Y$_3$Cu$_3$Al$_2$In intermetallic (Amm2) by optB88-vdW (remark: doubtful: it includes the strain energy of another functional's geometry) => ΔH$_{mix}$ relative to YCuIn (P$\bar{6}$2m) and YCuAl (P$\bar{6}$2m) 1.261 meV atom⁻¹